First-principles data

the gas-phase reaction CH3N(CH3)CHCHN(CH3)CH3 → 2 CH3N(CH)CH3
functional: rev-vdW-DF2//PBE0-D3(BJ)
remark: not checked against measurements
enthalpy change for the reaction at 298 K: 366.0 kJ/mol

O-site N in amorphous In-Ga mixed oxide ([In]:[Ga] = 3:1), site: O, original bond lengths: O–Ga 1.84 and 1.98 Å, O–In 2.24 and 2.43 Å
functional: DD-PBE0
remark: a learned potential made the glass; not checked against measurements, and a related check on crystals missed; one site in one model
ΔE_rxn of O vacancy filling (½N2 reference, charge 0 → -1, EF = EC, negative when favored): -0.05 eV
ΔE_rxn of O vacancy filling (½N2 reference, charge +2 → -1, EF = EC, negative when favored): 0.36 eV

gaseous TaCl2Br2, name: dibromodichlorotantalum
functional: ωB97M-V//ωB97X-D3(BJ)
change in cation energy upon geometry optimization from the neutral structure: -0.40 eV
energy of the relaxed anion relative to the anion at the neutral geometry: -0.28 eV

hydrogenated a-Si containing 10 atomic percent hydrogen (represented by H12Si108), reaction Si-Si + H2 → Si-H + H-Si of one molecule with one Si-Si bond, at one 2.43 Å bond picked for a low product, with the attacked Si bonded to 4 Si, and the leaving Si to 4 Si at angles of 62°, 91° and 119° to the bond
functional: r2SCAN on r2SCAN+rVV10 geometries
remark: not checked against measurements; a learned potential made the glass; some cells of the glass have a lower form
E(pre-reaction complex) − E(empty glass) − E(free molecule): 0.31 eV

corundum-type Ga2O3, tin substituting for gallium (Sn_Ga), defect charge of +1
functional: DFT (r2SCAN)
interatomic separation r(Sn-O) for the 3 O atoms closest to Sn: 2.01 Å
Sn–O bond-stretching stiffness for each of the 3 O atoms closest to Sn: 12.4 eV/Å²
distance from Sn to each of its 4th through 6th closest O neighbors: 2.10 Å
k_stretch(Sn–O) for the 4th–6th nearest O: 6.6 eV/Å²

reaction AlH2(Cp)* → AlH(Cp)* + H* on Al-terminated γ-TiAl(110)
functional: harmonic transition-state theory on rev-vdW-DF2
remark: this method missed its lab check on barriers; a bond is so stretched that an adsorbate may be little more than its pieces; the saddle has no imaginary mode on a rigid slab; the path may not begin at the reactant's pose
base-10 logarithm of the forward reaction rate constant in s⁻¹ at 200 °C: 10.7
base-10 logarithm of the forward reaction rate constant in s⁻¹ at 300 °C: 11.0
base-10 logarithm of the forward reaction rate constant in s⁻¹ at 400 °C: 11.3

neutral Kr atom interacting with a neutral W atom in vacuum, b = 0 trajectory on the lowest electronic state found, as a function of relative translational energy
functional: scalar-relativistic PBE0
remark: not checked against measurements
r_min(E = 300 eV): 0.932 Å
r_min(E = 1000 eV): 0.686 Å
r_min(E = 3000 eV): 0.507 Å

reactant-side complex (gas-phase protolysis, SiHCl3 + N2H4 → SiHCl2NHNH2 + HCl), singlet spin state
functional: PBE0-D3(BJ)//ωB97X-D3(BJ)
remark: not checked against measurements
298 K enthalpy referenced to the isolated reactants: -33.3 kJ/mol

clean Cu(100) surface, reaction HfCl4 → HfCl3* + Cl* at a full inhibitor layer of aniline (bound by aniline → C6H6N* + ½ H2; 3.9 per nm²), in-plane cell area 1.01 nm²
functional: r2SCAN+rVV10
remark: the inhibitors move aside, over an unknown barrier
TS bond length of the reacting Hf–Cl pair: 3.46 Å
TS bond length of the reacting Cl–Cu pair: 2.67 Å

O vacancy holding one H in amorphous Ga-Zn oxide (Ga:Zn = 1:5), mean of 5 sites with 1 Ga + 2 Zn neighbors, EF = E_CBM, relative to ½O2 and ½H2
functional: hybrid DFT (HSE06)
remark: a learned potential made the glass; not checked against measurements; some of its traps are shallow in r2SCAN, and may ionise in a larger cell
formation energy in charge state -1: 4.37 eV

gas-phase dissociation GeCl3(NEtMe) → GeCl3 + NEtMe
functional: ωB97M-V//ωB97X-D3(BJ)
remark: not checked against measurements
bond cleavage energy at 0 K: 3.03 eV

a-In-Ga-O (cation ratio In:Ga = 1:2), Ga atom (bonded to 5 O at 1.86 to 2.06 Å) (the higher in coupling of 2 such), undefected host, quenched structure no. 1
functional: r2SCAN with semicore states
remark: such values missed their lab check; a learned potential made the glass
C_Q(⁷¹Ga): -17.7 MHz

the bcc W(110) / 3 O atoms per nm² / fcc Cu(111) junction, listed from the bottom up, matched at 14:18 surface cells, strained by up to 1.3%, each crystal's close-packed rows turned from the last one's by 6°
functional: DFT (r2SCAN)
remark: an idealized interface
Bader charge of interlayer O, averaged over atoms: -1.18 e
nearest-neighbour O–Cu spacing (minimum): 1.96 Å
nearest-neighbour O–W spacing (minimum): 1.97 Å

hydroxylated monoclinic HfO2(-111), with 2.3 terminal OH and 2.3 bridging OH per nm², band of the bend of OH bonded to Hf (one mode per cell) at the reacting site before the step O-H* + HfBr4 → O-HfBr3* + HBr, 1.3 nm² cell
functional: rev-vdW-DF2
remark: not checked against measurements
infrared band strength per cell for out-of-plane polarisation: 24 km/mol

Si0.75Ge0.25(001)-2×1 with H surface coverage, in-plane lattice constant fixed to that of Si (ε = −1.0%), reaction SiCl2(g) + H* → SiHCl2* (insertion in a surface bond) at a surface Si atom, in-plane supercell area 2.36 nm²
functional: RPBE//r2SCAN+rVV10
remark: not checked against measurements; one random arrangement of the alloy
forward reaction barrier from the adsorbed state: 0.44 eV
ETS relative to separated reactants: 0.73 eV
energy barrier of the reverse step: 1.90 eV
energetic span of the reaction path (largest rise from any state to a later one): 0.73 eV

amorphous oxide with a metal composition of In:Ga:Zn = 2:1:2, In atom (bonded to 5 O; 3.70 Å from the defect) at interstitial H (charge +1; as a hydroxyl; nearest metals Ga at 2.3 Å, Ga at 2.5 Å, Zn at 2.7 Å, Ga at 3.3 Å and In at 3.3 Å)
functional: HSE06 on r2SCAN geometries
remark: such values missed their lab check, which had only other elements; a learned potential made the glass; includes a lasting rearrangement of the glass
¹¹⁵In NMR quadrupolar coupling parameter C_Q: -196 MHz

α-quartz SiO2 (P3221), Y on Si's site, charge +1, spin 1, about C1 symmetry, nucleus: Y with 7 O at 1.99 to 2.74 Å, part of the defect, 3.24 Å from the atom with the most spin
functional: r2SCAN on HSE06 geometries
remark: a lower, rearranged state exists
site spin magnetisation (Voronoi-cell integration): -0.010 electrons

clean W(110) surface, reaction Mo(CO)6 → Mo(CO)5* + CO* at a full inhibitor layer of pyrrole (bound by pyrrole → C4H4N* + ½ H2; 4.7 per nm²), less one molecule per cell,, at a gas pressure of 10 Pa, in a 1.48 nm² simulation cell
functional: transition-state theory on optB88-vdW//r2SCAN+rVV10
remark: not checked against measurements; from a constrained structure, not a true saddle; with estimated vibrations
Ea(from adsorbed state, 250 °C) in the Arrhenius rate law: 0.85 eV
common logarithm of the forward reaction rate coefficient (per second, from the adsorbed state) at 250 °C: 4.9
lg(k_rev/s⁻¹), T = 250 °C: 0.5
log10 of the one-way (forward) rate per site in s⁻¹ at 250 °C, with no reverse reaction: -0.6

amorphous InGaZnO4, In atom (bonded to 5 O; 2.67 Å from the defect) at an O vacancy (charge 0; the missing O was bonded to 2 In and 1 Ga; nearest metals Ga at 1.7 Å, In at 1.9 Å, In at 2.7 Å, In at 3.5 Å and In at 3.6 Å)
functional: HSE06 on r2SCAN geometries
remark: such values missed their lab check, which had only other elements; a learned potential made the glass
¹¹⁵In NMR quadrupolar coupling parameter C_Q: -318 MHz

substrate-free Hf0.5Zr0.5O2 film 6 cation layers thick, cut parallel to the (110) plane of the tetragonal P42/nmc crystal, 3.6 x 3.6 x 5.2 Å reference cell for hkl, interleaved Hf and Zr planes, top and bottom surfaces each with 1 H2O adsorbed per 26 Å² cell
functional: PBEsol on r2SCAN+rVV10 geometries
remark: not checked against measurements; it may have no barrier to the lower form; only metastable
E_form from bulk monoclinic P21/c and free molecular H2O at 0 K: 298.7 meV per cation

isolated Mn atom adsorbed on the basal plane of single-layer 1T-HfS2
functional: transition-state theory on PBEsol with r2SCAN+rVV10's prefactor
remark: the same calculation in r2SCAN+rVV10 missed its lab check on barriers
Γ_hop per path in the easiest direction at 25 °C: 0.013 s⁻¹
Γ_hop per path in the easiest direction at 100 °C: 11 s⁻¹
Γ_hop per path in the easiest direction at 250 °C: 23000 s⁻¹
Γ_hop per path in the easiest direction at 400 °C: 1.6e+06 s⁻¹

amorphous oxide with a metal composition of In:Ga:Zn = 1:1:4, Zn atom (bonded to 4 O; 3.81 Å from the defect) at an O vacancy holding two H (charge 0; as two H on metals; the missing O was bonded to 1 Ga and 2 Zn; nearest metals Zn at 1.8 Å, Zn at 1.9 Å, Ga at 2.4 Å, Zn at 3.3 Å and Ga at 3.3 Å)
functional: LAK on r2SCAN geometries
remark: such values missed their lab check; a learned potential made the glass
electric quadrupole interaction constant C_Q(⁶⁷Zn): 15.2 MHz

Sr:HfO2 in the antipolar Pbca phase, 3.12 cation% Sr, with compensating V_O on 1.56% of O sites, 0% biaxial strain relative to the polar phase's (001) plane, lowest-energy orientation for this phase, one Hf31SrO63 SQS cell
functional: r2SCAN+rVV10
remark: not checked against measurements
pseudocubic lattice parameter, shortest axis: 5.022 Å
bpc (apc ≤ bpc ≤ cpc): 5.065 Å
maximum pseudocubic lattice parameter: 5.243 Å

crystalline silicon (Fd-3m) doped to 1.5×10²¹ cm⁻³ with substitutional thallium (3.12 atomic percent), periodic neutral impurities, r2SCAN lattice of the undoped host, spin-orbit coupling neglected
functional: LAK on r2SCAN geometries
remark: not checked against measurements
hole Fermi energy Ev − EF of the undoped host at equal hole density in the rigid-band approximation: 0.392 eV
N(EF) of the undoped host with rigid bands at the same hole concentration: 6.4e+21 per eV per cm³

amorphous phase of Sc80Al20, melt-quench model
functional: DFT (PBEsol)
remark: a learned potential made the glass
DOS at EF: 1.4 states/(eV atom)

aqueous half-reaction [Co(H3SiO4)(H2O)5]²⁺ + e⁻ ⇌ [Co(H3SiO4)(H2O)5]⁺, ligand, in any protonation state: silicate
functional: LC-ωPBE-D3(BJ)/SMD//B3LYP-D4 with no outer waters and a literature proton hydration energy
remark: the same calculation in ωB97M-V/SMD missed its lab check; the method's mean absolute error on like measurements is 0.44 V
standard half-cell reduction potential versus SHE: 2.07 V

NH2 on acac-precovered Ir(111) (1.9 acac/nm²), 1.61 nm² cell, acac: acetylacetonate
functional: RPBE//rev-vdW-DF2
remark: the same calculation in rev-vdW-DF2 missed its lab check on clean surfaces; the clean surface's cell may differ in width
coverage-induced change in adsorption energy from the clean surface (positive if weaker): 0.09 eV

α-Al2O3 (R-3c, #167), gallium–vacancy defect pair (Ga_Al–V_O), charge +2, atom: Ga with 5 O at 1.82 to 2.06 Å, part of the defect
functional: HSE06 ΔSCF on r2SCAN geometries
remark: such values missed their lab check, which had only other elements
Ga 2p BE shift referenced to the gallium-on-aluminum defect with charge 0: 1.24 eV

neutral La atom interacting with a neutral Au atom in vacuum, lowest potential curve found, separated-atom asymptote set to zero
functional: scalar-relativistic CCSD(T)
remark: not checked against measurements
pair potential V(r) at r = 1 Å: 348.1 eV
pair potential V(r) at r = 1.1 Å: 217.5 eV
pair potential V(r) at r = 1.2 Å: 137.4 eV
pair potential V(r) at r = 1.3 Å: 87.55 eV
pair potential V(r) at r = 1.4 Å: 56.03 eV
pair potential V(r) at r = 1.5 Å: 35.77 eV

gaseous Mo(MeCp)2, name: bis(methylcyclopentadienyl)molybdenum
functional: r2SCAN-D4//ωB97X-D3(BJ)
remark: the singlet is spin-contaminated, so the true gap is probably about twice this
electronic energy difference (singlet minus triplet): 0.29 eV

Pd_Ta substitutional defect in amorphous Ru50Ta50, arithmetic mean over sites
functional: PBEsol on r2SCAN geometries
remark: not checked against measurements; a learned potential made the glass; only 2 sites gave a value
E_sub (vs. bulk Pd and bulk Ta): 0.18 eV

the aqueous cleavage of the Si-N bond of Si(OH)3-NH2 (a cluster model of silicon nitride) by NH2OH (by its O), 3 further explicit waters, etchant at 1 mol/L, associative path
functional: r2SCAN-D4/SMD//B3LYP-D4
remark: this method missed its lab check; ωB97M-V's Si-N barriers are far below those from measured etch rates
Δ‡G at 25 °C (greatest increase from the reactants or any preceding local minimum): 37.0 kJ/mol
log10 of the Eyring rate constant per bond (s⁻¹) at 25 °C and 1 M etchant: 6.3